LAK on r²SCAN geometries predicts that a Ga atom (bonded to 4 O; 3.21 Å from the defect) at an O vacancy with one H 2.1 Å away (charge -1; as H on metal; the missing O was bonded to 1 Ga and 2 Zn; the metals nearest to the vacant site are Ga at 1.4 Å, Zn at 1.7 Å, Zn at 1.7 Å, Zn at 2.9 Å and Ga at 3.2 Å) in a-Ga-Zn-O (cation ratio Ga:Zn = 1:5) (remark: such values missed their lab check; a learned potential made the glass; metals trap two of the electrons, and in HSE06 such forms are almost never as stable as charge +1) has a ⁷¹Ga quadrupolar coupling constant C_Q of 12.4 MHz.

DFT (r2SCAN) gives an O atom (bonded to 4 Zn at 1.92 to 2.03 Å) in a-Ga-Zn-O (cation ratio Ga:Zn = 1:1) (defect-free quenched configuration #3) (remark: such values missed their lab check; a learned potential made the glass) a ¹⁷O quadrupolar coupling constant C_Q of -2.67 MHz and a quadrupole asymmetry parameter η of 0.39.

DFT (r2SCAN) predicts that an O atom (bonded to 1 In and 3 Zn; 3.85 Å from the defect) at interstitial H (charge +1; as a hydroxyl; nearest metals Zn at 2.4 Å, Zn at 2.5 Å, In at 2.7 Å, In at 2.7 Å and Zn at 3.0 Å) in a-In-Zn-O (cation ratio In:Zn = 1:2) (remark: such values missed their lab check; a learned potential made the glass) has a ¹⁷O quadrupolar coupling constant C_Q of 2.70 MHz and a quadrupole asymmetry parameter η of 0.69.

rev-vdW-DF2 predicts that the reaction Ir(CH2CHCHCH2)(Cp)* → Ir(CH2CHCCH2)(Cp)* + H* on Ir(211) precovered with 5.5 H per nm² (simulation cell of 1.82 nm² in the surface plane) (remark: this method missed its lab check on clean surfaces' barriers; the clean surface was searched harder than the layer; it binds differently on the clean surface) has a transition-state energy relative to that on the clean surface, both referenced to the gas phase of 1.70 eV.

rev-vdW-DF2//r²SCAN+rVV10 predicts that the reaction O-H* + SiH2(NEt2)2 → O-SiH2(NEt2)* + HNEt2 (first ligand exchange) on hydroxylated m-ZrO2(-111) (2.3 terminal OH, 2.3 bridging OH and 2.3 H2O per nm²) (1.33 nm² slab cell) (remark: not checked against measurements) has an adsorption energy before reaction, E(adsorbed) − E(separated) of -0.90 eV, a reaction energy with both reactants and products at infinite separation of -0.83 eV, an E(separated products, best site found) − E(separated reactants) of -1.06 eV, a reaction energy from separated reactants to adsorbed products, before desorption of -1.20 eV and an E_des of the gaseous product of 0.37 eV.

hybrid DFT (HSE06) gives a B-substituted Si dangling bond back-bonded to two C and one N near the interface between nitrided SiO2 and 4H-SiC(11-20) (distance 0.7 Å from interface 1 into 4H-SiC) (remark: one site in one model; not checked against measurements) a passivation reaction energy (negative if exothermic) exchanging atoms with α-rhombohedral B and Si (Fermi level at mid-gap of 4H-SiC) of -0.44 eV.

hybrid DFT (HSE06) gives Si on Ga's site next to interstitial H in zinc-blende GaP (F-43m) (charge +1, spin 1/2, about C3v symmetry, nucleus: P with 4 Ga at 2.34 to 2.36 Å, 3.56 Å from the atom with the most spin, mean of 3 alike) (remark: this charge is never the stable one) a net spin within the atom's Voronoi cell of 0.015 electrons, a PAW-sphere s spin population of the atom of 0.002 electrons, a net p-electron spin within the atom's projector augmented-wave sphere of 0.005 electrons and a d-projected spin magnetization within the atom's PAW sphere of 0.001 electrons.

RPBE gives a Mg monomer at a close-packed step on Ni(100) an energy at the lower step edge relative to the terrace of -0.451 eV.

r²SCAN on HSE06 geometries predicts that a complex of substitutional yttrium on the hafnium site and substitutional tungsten on the hafnium site in HZO (HfZrO4) (Pc, monoclinic) (polar orthorhombic phase, Hf and Zr in alternate (001) planes, charge -1, spin 1, about C1 symmetry, nucleus: O with 1 W at 2.10 Å, 2 Zr at 2.17 to 2.25 Å and 1 Hf at 2.23 Å, 2.1 Å from the atom with the most spin) (remark: in a test radical the isotropic part was over 25% off the all-electron value) has a ¹⁷O A_iso of -2.30 MHz and a uniaxial hyperfine constant b of the oxygen-17 nucleus (A∥ = a + 2b) of 1.68 MHz.

DFT (r2SCAN) predicts that an O atom (bonded to 1 In, 1 Ga and 1 Zn; 3.12 Å from the defect) at interstitial H (charge -1; as H on metal; nearest metals Ga at 1.6 Å, Ga at 2.7 Å, Zn at 2.7 Å, Zn at 3.0 Å and Zn at 3.3 Å) in In-Ga-Zn oxide (amorphous, 1:2:1 metal atomic ratio) (remark: such values missed their lab check; a learned potential made the glass; usually not the lowest form at this charge) has a ¹⁷O quadrupolar coupling constant C_Q of 4.93 MHz and a quadrupole asymmetry parameter η of 0.49.

r²SCAN+rVV10 gives zinc and silicon co-doped AlN, hexagonal BN-like polymorph with planarity enforced, 16.7% and 16.7% of cation sites respectively (-3% biaxial strain relative to the wurtzite phase's (0001) plane, one Al32Zn8Si8N48 SQS cell) a cell volume normalized per cation site of 20.03 Å^3, a c/a of 1.705 and a mean in-plane stress (tensile positive) of -35.7 GPa.

LDA on r²SCAN+rVV10 geometries predicts that a shorted capacitor of wurtzite Al0.67Sc0.33N (0001) between Pt(111) electrodes (8 cation planes thick, ordered alloy with zigzag chains of the rarer cation, fcc Pt strained to fit the film, single domain, with 1/3 F added for each outermost cation at its top interface, polarized away from the top interface) (remark: not checked against measurements; an interface reacted; includes any change in the interface's reconstruction) has an energy change from the stoichiometric interface (relative to F2 at 0 K, uncorrected) of -2.52 eV per F added.